Calculated properties

ωB97X-D3(BJ) gives the gas-phase oxidative addition Mo(CH2CHCHCH2)2 + CH3CH2I → Mo(CH2CHCHCH2)2(C2H5)I (remark: the path may end in a higher isomer of the product) a Hirshfeld charge on the Mo in the product of 0.49 e.